When Hf<sub>Ga</sub> in zinc-blende GaP [F-43m] (spin state with total moment 0 μB for defect charge +1 and 1 μB for defect charge 0) is calculated with DD-r²SCAN (remark: such values missed their lab check), the relaxation energy (charge +1, from the geometry of charge 0) is 0.09 eV, the Huang Rhys factor (charge +1, from the geometry of charge 0) is 3.9, the effective phonon energy (charge +1, along the +1/0 configuration coordinate) is 21 meV, the relaxation energy (charge 0, from the geometry of charge +1) is 0.09 eV, the Huang Rhys factor (charge 0, from the geometry of charge +1) is 3.7 and the effective phonon energy (charge 0, along the +1/0 configuration coordinate) is 21 meV.
When Be-doped BP (F-43m, 6.7×10²⁰ cm⁻³, 1.56% of B sites substituted) (periodically repeated neutral dopants, lattice constants fixed at the undoped r2SCAN values, no SOC) is calculated with r2SCAN (remark: not checked against measurements), the Fermi level below the valence band edge (undoped host with as many holes in jellium) is 0.229 eV.
We ran HSE06 on a Ta<sub>Zr</sub>-H<sub>i</sub> pair in monoclinic ZrO<sub>2</sub> [P2<sub>1</sub>/c] (charge +1, spin 1/2, about C1 symmetry, nucleus: Zr with 7 O at 2.05 to 2.25 Å, 3.4 Å from the atom with the most spin) (remark: not checked against measurements; this charge is never the stable one) and found that its quadrupole coupling eQVzz/h of ⁹¹Zr is -25.1 MHz and its field-gradient asymmetry η is 0.11.
When an In atom (bonded to 6 O at 2.09 to 2.56 Å) in amorphous InGaZnO_x (In/Ga/Zn molar ratio 3/2/1) (defect-free, melt-quenched sample 5) is calculated with HSE06 on r²SCAN geometries (remark: such values missed their lab check, which had only other elements; a learned potential made the glass), the quadrupole coupling C_Q of ¹¹⁵In is -223 MHz.
When Cl substituting for Co at the Σ9 (221)[1-10] symmetric tilt grain boundary in fluorite CoSi2 (one solute atom per 1.27 nm²) is calculated with RPBE (remark: not checked against measurements), the segregation energy from a substitutional site in bulk CoSi2 (negative if bound) (most stable site) is -0.06 eV.
When an In atom (bonded to 6 O; 3.21 Å from the defect) at an O vacancy (charge +2; the missing O was bonded to 3 Ga; nearest metals Ga at 1.6 Å, Ga at 2.1 Å, Ga at 2.7 Å, Ga at 2.7 Å and In at 3.2 Å) in amorphous InGaZnO<sub>4</sub> quenched at 3 K/ps is calculated with r2SCAN (remark: such values missed their lab check, which had only other elements; a learned potential made the glass; includes a lasting rearrangement of the glass), the quadrupole coupling C_Q of ¹¹⁵In is -139 MHz and the field-gradient asymmetry η is 0.41.
When an O atom (bonded to 2 In and 1 Ga; to 1 In, 1 Ga and 1 Zn without the defect; 3.27 Å from the defect) at interstitial H (charge -1; as a hydroxyl; nearest metals Ga at 2.3 Å, In at 2.6 Å, In at 2.8 Å, In at 2.8 Å and Ga at 3.0 Å) in amorphous In-Ga-Zn oxide (In:Ga:Zn = 3:1:2) is calculated with LAK on r²SCAN geometries (remark: such values missed their lab check; a learned potential made the glass; it may ionize in a larger cell; metals trap two of the electrons, and in HSE06 such forms are almost never as stable as charge +1), the quadrupole coupling C_Q of ¹⁷O is 4.89 MHz.
When a C<sub>O</sub>-Zn<sub>Al</sub> pair in sapphire (Al<sub>2</sub>O<sub>3</sub>) (charge -1, spin 1, about C1 symmetry, nucleus: C with 3 Al at 1.91 to 2.07 Å and 1 Zn at 2.14 Å, part of the defect and with the most spin) is calculated with r²SCAN on HSE06 geometries, the net spin on the atom (in its Voronoi cell) is 1.401 electrons.
We ran r2SCAN on Ir<sub>Te</sub> in α-TeO<sub>2</sub> [P4<sub>1</sub>2<sub>1</sub>2] and found that its distance from the Ir atom to its nearest neighbour, O (charge -3) is 2.07 Å, its displacement of the Ir atom from the lattice site (charge -3) is 0.72 Å, its distance from the Ir atom to its nearest neighbour, O (charge -5) is 2.06 Å and its displacement of the Ir atom from the lattice site (charge -5) is 0.80 Å.
When the oxidation of the Ge–Si bond in SiGe (modeled as a Ge(SiH<sub>3</sub>)<sub>2</sub>(OH)-SiH<sub>3</sub> cluster) by H<sub>2</sub>O<sub>2</sub> together with F⁻ in aqueous solution (3 extra waters included explicitly, relative to the preassociated etchant at 1 M, multistep oxidation path) is calculated with PBE0-D3(BJ)/SMD//B3LYP-D4 (remark: this method missed its lab check), the Gibbs energy of the reactant complex relative to the separated reactants (25 °C) is 6.5 kJ/mol, the Gibbs energy of the first transition state relative to the separated reactants (Si-F forms, 25 °C) is 44.3 kJ/mol, the Gibbs energy of the first intermediate relative to the separated reactants (with the bond whole, 25 °C) is 13.8 kJ/mol, the Gibbs energy of the second intermediate relative to the separated reactants (with the bond broken and nothing in its place, 25 °C) is 23.0 kJ/mol, the Gibbs energy of the third intermediate relative to the separated reactants (with the bond broken and nothing in its place, 25 °C) is 17.9 kJ/mol and the Gibbs energy of the fourth transition state relative to the separated reactants (Si-F breaks, 25 °C) is 62.6 kJ/mol.
When N<sub>O</sub> in tetragonal GeO<sub>2</sub> (overall spin moment 1 μB when the defect charge is +2, 0 μB when it is +1, metastable arrangement when it is +2) is calculated with HISS (remark: one charge is never the lowest (negative U)), the mass-weighted displacement ΔQ between the charge states (+2/+1) is 3.35 amu^½ Å and the largest displacement of an atom between the charge states (+2/+1) is 0.41 Å.
We ran HSE06 on an Ag<sub>Zn</sub>-N<sub>O</sub> pair in B4 ZnO (charge 0, spin 1, about C1 symmetry, nucleus: O with 3 Zn at 1.95 to 1.96 Å and 1 Ag at 2.15 Å, 3.57 Å from the atom with the most spin) (remark: the ground state is unsure) and found that its isotropic ¹⁷O hyperfine coupling a is -11.0 MHz, its axial ¹⁷O hyperfine coupling b (A∥ = a + 2b) is -7.90 MHz, its quadrupole coupling eQVzz/h of ¹⁷O is -0.96 MHz, its field-gradient asymmetry η is 0.11, its net spin on the atom (in its Voronoi cell) is 0.113 electrons and its net s spin on the atom (in its PAW sphere) is 0.004 electrons.